{"compound": "orthorhombic NbWMoSi₆", "space_group": "Fmm2", "system": "(001) plane strained biaxially by +2.4%, remaining dimensions unchanged", "method": "GGA-PBEsol", "average DOS within approximately ±0.2 eV of the Fermi level [states/eV per atom]": 0.303, "strain energy Es [meV atom⁻¹]": 25.45, "average in-plane normal stress (+ tensile, − compressive) [GPa]": 11.84}
{"compound": "cubic Ba₂RuTaO₆", "space_group": "Fm3̄m", "system": "+3% strain along [001], no Poisson relaxation", "method": "GGA-PBEsol", "average DOS within approximately ±0.2 eV of the Fermi level [states/eV per atom]": 0.357, "spin polarization around the Fermi energy [%]": -78.16, "max. atomic spin moment ms [μ_B]": 0.739, "strain energy Es [meV atom⁻¹]": 10.76, "uniaxial normal stress (compression negative) [GPa]": 8.878}
{"compound": "Ge2Si", "space_group": "I-4m2", "system": "+1% biaxial strain in the (110) plane", "method": "rev-vdW-DF2", "effective mass of electrons [m0]": 0.12}
{"compound": "trigonal ordered InTe₀.₅Se₀.₂₅S₀.₂₅", "space_group": "P3m1", "system": "(0001) in-plane biaxial strain of -1.5%", "method": "DFT-LDA", "computed direct band gap [eV]": 0.187}
{"compound": "wurtzite MgTe", "space_group": "P63mc", "system": "-1.5% biaxial strain in the (0001) plane", "method": "GGA-PBE", "lattice constant a [angstrom]": 4.537, "c lattice constant [angstrom]": 7.593, "D_calc [g/cm³]": 3.727, "mean distance to the closest neighbouring atom [angstrom]": 2.797, "smallest first-neighbour distance of tellurium [angstrom]": 2.797, "longest Te–neighbour distance in the first coordination sphere [angstrom]": 2.817, "experiment": "unstrained MgTe (wurtzite, P63mc): a = 4.53, c = 7.34 Å, density 3.85 g/cm³"}
{"compound": "tetragonal AgScSe₂", "space_group": "I4₁/amd", "system": "+1% strain applied along the [110] axis", "method": "RPBE", "computed direct band gap [eV]": 1.065}
{"compound": "tetragonal TiCo₂Al", "space_group": "P4/mmm", "method": "GGA-PBEsol", "net magnetization [Bohr magnetons per atom]": 0.2, "experiment": "TiCo2Al (L2_1, Fm-3m): saturation moment per atom 0.177 μB"}
{"compound": "hexagonal AuCuSn₂", "space_group": "P6̄m2", "method": "DFT-LDA", "average DOS within approximately ±0.2 eV of the Fermi level [states/eV per atom]": 0.361}
{"compound": "cubic La₃Ni₂₀P₆", "space_group": "Fm3̄m", "method": "GGA-PBE", "net magnetization [Bohr magnetons per atom]": 0.0}
{"compound": "Sb2Sr2CaFe2O8", "space_group": "I4/mmm", "method": "optB88-vdW", "max. atomic spin moment ms [μ_B]": 2.321}
{"compound": "1T-HfS2", "space_group": "P-3m1", "system": "-2% uniaxial strain along [1-100]", "method": "DFT-LDA", "harmonic average of the effective mass of holes over crystal directions [m0]": 0.575}
{"compound": "cubic MoH₆", "space_group": "Im3̄m", "method": "DFT-LDA", "cell volume per atom [A^3/atom]": 7}
{"compound": "trigonal B₃AlN₄", "space_group": "P3m1", "method": "PET-MAD-S 1.6 (machine-learned potential)", "cell volume per atom [A^3/atom]": 7}
{"compound": "rhombohedral InScO₃", "space_group": "R3c", "method": "MACE-MPA-0 (machine-learned potential)", "cell volume per atom [A^3/atom]": 13}
{"compound": "monoclinic ordered Hf₀.₅Zr₀.₅TiMoN₃", "space_group": "Pm", "method": "r²SCAN", "average DOS within approximately ±0.4 eV of the Fermi level [states/eV per atom]": 0.300}
{"compound": "monoclinic Nb₂WCN₂", "space_group": "Pm", "method": "r²SCAN", "D_calc [g/cm³]": 9.976, "mean distance to the closest neighbouring atom [angstrom]": 2.083, "lattice constant a [angstrom]": 5.180, "cell parameter along the b axis [angstrom]": 2.885, "c lattice constant [angstrom]": 5.244, "β (conventional cell) [°]": 119.6}
{"compound": "PbSi5N8", "space_group": "R-3m", "system": "+4.5% biaxial strain in the (0001) plane", "method": "r²SCAN", "remark": "without LO-TO splitting", "highest optical phonon frequency at Γ [1/cm]": 802}
{"compound": "monoclinic ordered AlSe₀.₆₂₅S₀.₃₇₅", "space_group": "Pm", "system": "(001) in-plane biaxial strain of +0.8%", "method": "PBE+D3", "harmonic average of the effective mass of holes over crystal directions [m0]": 0.467}
{"compound": "PtCu4", "space_group": "Immm", "system": "+0.8% biaxial strain in the (001) plane", "method": "EAM (force field)", "remark": "doubtful: it relaxed to a cell whose proportions differ from the given one's by over 8%", "strain energy Es [meV atom⁻¹]": 1.143, "average in-plane normal stress (+ tensile, − compressive) [GPa]": 1.902}
{"compound": "Nb2C", "space_group": "P-3m1", "method": "GGA-PBEsol", "average DOS within approximately ±0.2 eV of the Fermi level [states/eV per atom]": 0.470}
{"compound": "Li2TaNbO6", "space_group": "R-3", "system": "at 12 GPa", "method": "GLLB-SC", "computed Eg [eV]": 5.4}
{"compound": "delafossite AgTaN2", "space_group": "R-3m", "system": "+2% biaxial strain in the (0001) plane", "method": "GGA-PBE", "computed direct band gap [eV]": 1.298}
{"compound": "tetragonal Ba₂TiTaO₆", "space_group": "P4/mmm", "system": "12 GPa", "method": "GGA-PBEsol", "average DOS within approximately ±0.2 eV of the Fermi level [states/eV per atom]": 0.186}
{"compound": "trigonal ordered Si₁.₅Ge₀.₅C", "space_group": "P3m1", "method": "PET-MAD-S 1.6 (machine-learned potential)", "heat of formation [eV per atom]": 0.1}